Computed values

Within MACE-MPA-0 (machine-learned potential), the (100) surface of LiFeN (Pmn21) (7.1 Å film) is found to have a surface energy of 1.18 J m⁻².

the (101) ZnIr5Ta4 surface (P4/mmm) (11.4 Å thick film) was studied in hybrid DFT (HSE06) (remark: doubtful: it includes the strain energy of another functional's geometry), where its surface energy equals 2.88 J m⁻².

the (10-10) AgMg3Ca2 surface (P63/mmc) (15.8 Å thick film) was studied in DFT (PBEsol), where its surface energy equals 0.72 J m⁻².

Within DFT (r2SCAN), the (10-10) Ga2Ni2ScLa surface (P-3m1) (7.4 Å thick film) (remark: doubtful: the cells may differ in a second way, such as a distortion that only some of them made, so their differences needn't come from the stated change) is found to have a surface energy of 1.22 J m⁻².

The (010) surface of YWN3 (C2/m) (3.6 Å film) was studied in DFT (PBEsol), where its surface energy equals 1.18 J m⁻².

the (010) Zn4Au3Mg surface (C2/m) (5.5 Å thick film) was studied in hybrid DFT (HSE06) (remark: doubtful: it includes the strain energy of another functional's geometry), where its surface energy equals 1.10 J m⁻².

Within HISS, the (010) surface of RbKC2 (Pnma) (8.6 Å film) (remark: doubtful: it includes the strain energy of another functional's geometry) is found to have a surface energy of 0.26 J m⁻².

Within MEAM (force field), the (100) Ni4Fe surface (C2/m) (3.6 Å thick film) is found to have a surface energy of 2.03 J m⁻².

The (11-20) surface of ScVB4 (P6/mmm) (9.1 Å film) was studied in DFT (PBEsol), where its surface energy equals 3.58 J m⁻².

the (10-10) AuNi2PtSc4 surface (R-3m) (6.6 Å thick film) was studied in hybrid DFT (HSE06) (remark: doubtful: it includes the strain energy of another functional's geometry), where its surface energy equals 1.45 J m⁻².

Within DFT (r2SCAN), the (010) Fr2N2Br surface (C2/m) (5.0 Å thick film) is found to have a surface energy of 0.18 J m⁻².

the (010) InPt2SrSb surface (P21/m) (4.5 Å thick film) was studied in DFT (r2SCAN), where its surface energy equals 0.73 J m⁻².

the (110) La3NOS2 surface (C2/m) (7.8 Å thick film) was studied in HISS+SOC (remark: doubtful: it includes the strain energy of another functional's geometry), where its surface energy equals 1.11 J m⁻².

the (010) ZnSnO2 surface (Pm) (5.1 Å thick film) was studied in DFT (PBEsol), where its surface energy equals 0.67 J m⁻².

Within PET-MAD-S 1.6 (machine-learned potential), the (100) IrZr3 surface (I-42m) (13.3 Å thick film) is found to have a surface energy of 2.02 J m⁻².

The (110) surface of YScZnIn (F-43m) (5.0 Å film) was studied in PET-OMat-S (machine-learned potential), where its surface energy equals 0.98 J m⁻².

Within hybrid DFT (HSE06), the (100) ordered Ga0.2Al0.8N surface (I-4) (10.4 Å thick film) is found to have a surface energy of 4.28 J m⁻².

Within DFT (PBEsol), the (11-20) surface of MgZn4S3Te2 (R3m) (4.0 Å film) is found to have a surface energy of 0.23 J m⁻².

the (110) Al2CuCoRu2 surface (P4/mmm) (8.2 Å thick film) was studied in HISS (remark: doubtful: it includes the strain energy of another functional's geometry), where its surface energy equals 2.08 J m⁻².

Within DFT (PBEsol), the (100) surface of Co2Pd6Ni (Fmmm) (3.8 Å film) is found to have a surface energy of 2.06 J m⁻².

the (001) SnZnCa surface (Pnma) (15.9 Å thick film) was studied in DFT (PBEsol), where its surface energy equals 0.95 J m⁻².

Within DFT (r2SCAN), the (010) NiNbTi surface (Ima2) (12.1 Å thick film) is found to have a surface energy of 2.43 J m⁻².

the (100) VTe4 surface (P4/mcc) (12.7 Å thick film) was studied in DFT (r2SCAN) (remark: doubtful: it includes the strain energy of another functional's geometry), where its surface energy equals 0.11 J m⁻².

Within DFT (PBEsol), the (010) CuAu3Mg2 surface (Cmmm) (6.7 Å thick film) is found to have a surface energy of 1.05 J m⁻².

The (11-20) surface of Pt3Cu4 (R3m) (5.3 Å film) was studied in MEAM (force field), where its surface energy equals 1.79 J m⁻².

Within DFT (PBEsol), the (110) NiO2F surface (C2221) (4.0 Å thick film) is found to have a surface energy of 0.70 J m⁻².

Within r2SCAN+D3(BJ), the (11-20) AlCaAsO surface (P63mc) (9.7 Å thick film) is found to have a surface energy of 1.07 J m⁻².

The (11-20) surface of Hf3N (P6322) (5.5 Å film) was studied in DFT (r2SCAN), where its surface energy equals 2.71 J m⁻².

the (110) Heusler InCu2Zr surface (6.7 Å thick film) was studied in MACE-MPA-0 (machine-learned potential), where its surface energy equals 1.25 J m⁻².

Within DFT (r2SCAN), the (11-20) AgAuMgBa surface (R3m) (4.7 Å thick film) is found to have a surface energy of 0.65 J m⁻².

Within SOGGA, the (10-10) surface of Ti2Co3Si (P63/mmc) (8.3 Å film) (remark: doubtful: it includes the strain energy of another functional's geometry) is found to have a surface energy of 3.08 J m⁻².

When CdO (Fm-3m) is measured, the mean surface energy is 0.5 J/m² (rough surface enthalpy from heat of dissolution of powder, heat of solution calorimetry). Within PBEsol+D3, the (11-20) wurtzite CdO surface (5.4 Å thick film) is found to have a surface energy of 1.21 J m⁻².